DFT results

Al (Fm-3m, no. 225), under equibiaxial tensile strain in the (100) plane, relaxed along the normal / DFT (r2SCAN) / frequency of the softest non-translational phonon mode in a small supercell under 8% biaxial strain (negative values denote imaginary modes): 1.13 THz
C (Fd-3m, no. 227), strained along the (110) plane normal, no lateral cell relaxation / DFT (r2SCAN) / lowest phonon frequency at 12% tensile strain (small-supercell wavevectors, translational modes excluded, negative if imaginary): 17.20 THz / lowest phonon frequency at 18% tensile strain (small-supercell wavevectors, translational modes excluded, negative if imaginary): 13.17 THz
AlNi (Pm-3m, no. 221), compressed along the [100] axis, cell otherwise free to relax / DFT (r2SCAN) / lowest normal-mode frequency of a small supercell at 8% compression strain (center-of-mass translations omitted, negative for an unstable mode): 1.75 THz / lowest normal-mode frequency of a small supercell at 10% compression strain (center-of-mass translations omitted, negative for an unstable mode): -0.74 THz
Ni (Fm-3m, no. 225), pure shear stress on the (111) plane in the [11-2] direction / DFT (PBEsol) / lowest phonon frequency on a small supercell's q-grid at shear strain γ = 12.2% (zone-center acoustic modes omitted, negative for an unstable mode): 2.31 THz
Pt (Fm-3m), in shear on (001) along [110], other stresses relaxed / DFT (r2SCAN) (remark: a lower, probably false magnetic state was set aside; past the first instability in r2SCAN) / lowest phonon frequency on a small supercell's q-grid at shear strain γ = 7% (zone-center acoustic modes omitted, negative for an unstable mode): 1.62 THz / lowest phonon frequency on a small supercell's q-grid at shear strain γ = 10.5% (zone-center acoustic modes omitted, negative for an unstable mode): 1.29 THz / lowest phonon frequency on a small supercell's q-grid at shear strain γ = 12.2% (zone-center acoustic modes omitted, negative for an unstable mode): 1.14 THz
TiSi2 (Fddd), C54 structure, axes b < a < c, in tension along [110], other stresses relaxed / DFT (r2SCAN) / lowest phonon frequency at 12.5% tensile strain (small-supercell wavevectors, translational modes excluded, negative if imaginary): 2.44 THz
Nb (Im-3m, no. 229), pure shear stress on the (123) plane in the [-1-11] direction / DFT (r2SCAN) (remark: the structure may change to another form before the highest stress) / lowest phonon frequency on a small supercell's q-grid at shear strain γ = 21% (zone-center acoustic modes omitted, negative for an unstable mode): 1.15 THz
CoSi2 (Fm-3m, no. 225), fluorite-type structure, in uniaxial strain normal to (111), lateral lattice held / DFT (r2SCAN) / lowest phonon frequency at 18% tensile strain (small-supercell wavevectors, translational modes excluded, negative if imaginary): 2.56 THz / lowest phonon frequency at 24% tensile strain (small-supercell wavevectors, translational modes excluded, negative if imaginary): 1.10 THz
NTa (P-6m2, no. 187), WC-type crystal, [0001] compressive loading, cell otherwise free to relax / DFT (r2SCAN) / lowest normal-mode frequency of a small supercell at 16% compression strain (center-of-mass translations omitted, negative for an unstable mode): 2.51 THz / lowest normal-mode frequency of a small supercell at 20% compression strain (center-of-mass translations omitted, negative for an unstable mode): -0.85 THz
Au (Fm-3m, no. 225), pure shear stress on the (110) plane in the [1-10] direction / DFT (r2SCAN) / lowest phonon frequency on a small supercell's q-grid at shear strain γ = 12.2% (zone-center acoustic modes omitted, negative for an unstable mode): 0.71 THz
HfO2 (P2_1/c, no. 14), monoclinic baddeleyite, a < b < c, β = 100°, under uniaxial compressive stress along [010] / DFT (r2SCAN) (remark: past the first instability in r2SCAN) / lowest normal-mode frequency of a small supercell at 10% compression strain (center-of-mass translations omitted, negative for an unstable mode): 2.38 THz
W (Im-3m, no. 229), pure shear stress on the (112) plane in the [-1-11] direction / DFT (r2SCAN) / lowest phonon frequency on a small supercell's q-grid at shear strain γ = 17.5% (zone-center acoustic modes omitted, negative for an unstable mode): 2.56 THz
AlN (P6_3mc, no. 186), wurtzite, equibiaxial tensile strain in the (11-20) plane, out-of-plane stress relaxed / DFT (r2SCAN) / frequency of the softest non-translational phonon mode in a small supercell under 14% biaxial strain (negative values denote imaginary modes): 4.62 THz
CSi (P6_3mc, no. 186), 4H structure, (0001)[1-100] shear strain applied, other strain components free to relax / DFT (r2SCAN) / lowest phonon frequency on a small supercell's q-grid at shear strain γ = 28% (zone-center acoustic modes omitted, negative for an unstable mode): 3.34 THz
Al2O3 (R-3c, no. 167), corundum-type, under pure shear stress along [0-111] on (01-12) / DFT (r2SCAN) / lowest phonon frequency on a small supercell's q-grid at shear strain γ = 17.5% (zone-center acoustic modes omitted, negative for an unstable mode): 4.93 THz
RuAl (Pm-3m), under a constant hydrostatic pressure of 4 GPa, in tension along [111], other stresses relaxed, stress and strain counted from the hydrostatic state / DFT (r2SCAN) (remark: run without spin, though a magnetic state lies lower at the highest stress) / lowest phonon frequency at 10% tensile strain (small-supercell wavevectors, translational modes excluded, negative if imaginary): 2.68 THz / lowest phonon frequency at 12.5% tensile strain (small-supercell wavevectors, translational modes excluded, negative if imaginary): 1.77 THz
Si2W (I4/mmm, no. 139), C11b phase, sheared on the (110) plane in the [1-11] direction with the other stresses relaxed, hydrostatic pressure fixed at 8 GPa, stress and strain measured from the hydrostatically loaded state / DFT (r2SCAN) / lowest phonon frequency on a small supercell's q-grid at shear strain γ = 21% (zone-center acoustic modes omitted, negative for an unstable mode): 0.98 THz
GaN (P63mc), wurtzite structure, in shear on (0001) along [2-1-10], other stresses relaxed / DFT (r2SCAN) / lowest phonon frequency on a small supercell's q-grid at shear strain γ = 28% (zone-center acoustic modes omitted, negative for an unstable mode): 2.04 THz
Ge (Fd-3m, no. 227), strained along the (111) plane normal, no lateral cell relaxation / DFT (r2SCAN) / lowest phonon frequency at 15% tensile strain (small-supercell wavevectors, translational modes excluded, negative if imaginary): 2.19 THz
AsB (F-43m, no. 216), pure shear stress on the (111) plane in the [-1-12] direction / DFT (r2SCAN) / lowest phonon frequency on a small supercell's q-grid at shear strain γ = 24.5% (zone-center acoustic modes omitted, negative for an unstable mode): 3.80 THz
Ru (P6_3/mmc, no. 194), compressed along the [10-10] axis, cell otherwise free to relax / DFT (r2SCAN) (remark: past the first instability in r2SCAN) / lowest normal-mode frequency of a small supercell at 11% compression strain (center-of-mass translations omitted, negative for an unstable mode): -2.26 THz
Rh (Fm-3m), in tension along [100], other stresses relaxed / DFT (r2SCAN) (remark: run without spin, though a magnetic state lies lower at the highest stress; past the first instability in r2SCAN) / lowest phonon frequency at 12.5% tensile strain (small-supercell wavevectors, translational modes excluded, negative if imaginary): -2.04 THz / lowest phonon frequency at 15% tensile strain (small-supercell wavevectors, translational modes excluded, negative if imaginary): -2.98 THz / lowest phonon frequency at 22.5% tensile strain (small-supercell wavevectors, translational modes excluded, negative if imaginary): -3.92 THz
Cu (Fm-3m), under a constant hydrostatic tension of 2 GPa, in tension along [111], other stresses relaxed, stress and strain counted from the hydrostatic state / DFT (r2SCAN) / lowest phonon frequency at 10% tensile strain (small-supercell wavevectors, translational modes excluded, negative if imaginary): 2.02 THz
N4Si3 (P6_3/m, no. 176), β-Si3N4 type, (11-20) biaxial tension with equal in-plane strains, zero stress along the plane normal / DFT (r2SCAN) (remark: past the first instability in r2SCAN) / frequency of the softest non-translational phonon mode in a small supercell under 18% biaxial strain (negative values denote imaginary modes): 2.43 THz